Compound & Symmetry & System & Theory & Remark & Work function [eV] \\
\hline
tetragonal Zr$_8$Cu & I4/mmm & (001) surface plane, 8.4 Å film & HSE06 & - & 3.49 \\
tetragonal Sc$_2$Ti$_2$Ge$_2$N & I4/mmm & (100) surface plane, 6.0 Å film & HSE06 & - & 3.76 \\
CeAl & - & (110)-oriented slab, about 9 Å thick & PBEsol+SOC & - & 3.02 \\
rhombohedral MnHgSe$_2$ & R$\bar{3}$m & (11$\bar{2}$0) surface plane, 10.0 Å film & r2SCAN & - & 5.26 \\
La$_2$Ir & - & (10$\bar{1}$0)-oriented slab, about 11 Å thick & HSE06 & - & 2.53 \\
WMoGe2 & P-6m2 & (11-20) surface, 7.9 Å film & r2SCAN & doubtful & 4.48 \\
NbMoCr2C2 & P4mm & (110) surface, 6.5 Å film & TM & - & 4.43 \\
monoclinic Rb$_4$Hg$_2$O & C2/m & (110) surface plane, 12.3 Å film & vdW-DF3-opt1 & - & 2.06 \\
InSn$_3$ & - & (0001)-oriented slab, about 11 Å thick & LDA & - & 4.20 \\
hexagonal BaAg$_2$Al & P6$_3$/mmc & (10$\bar{1}$0) surface plane, 11.9 Å film & v2-sregTM & - & 2.94 \\
trigonal Ni$_3$AuInBi & P3m1 & (11$\bar{2}$0) surface plane, 6.6 Å film & PBEsol & - & 4.52 \\
tetragonal scandium monotelluride (ScTe) & P4/nmm & (110) surface plane, 5.6 Å film & r2SCAN & - & 3.66 \\
rhombohedral PtFeO$_2$ & R$\bar{3}$m & (11$\bar{2}$0) surface plane, 5.6 Å film & WC & - & 4.62 \\
tetragonal VRh & P4/mmm & (101) surface plane, 10.8 Å film & r2SCAN+rVV10 & doubtful: the cells may differ in a second way, such as a distortion that only some of them made, so their differences needn't come from the stated change & 4.60 \\
TiPdNiAu & - & (100) film, about 8 Å thick & TM & - & 4.53 \\
tetragonal Ni$_2$AuSn & I4/mmm & (101) surface plane, 13.2 Å film & PBEsol & - & 4.72 \\